Computed values

ordered In0.25Al0.75N (R3m, rhombohedral), +2.4% (0001) biaxial strain; r2SCAN meta-GGA; calculated min. direct gap: 1.818 eV
La2O3 (Pnma, orthorhombic); HISS; calculated min. direct gap: 4.742 eV; vs measured: La2O3 (C-form, Ia-3): optical gap 5.6 eV (film, onset of strong absorption, UV absorption edge)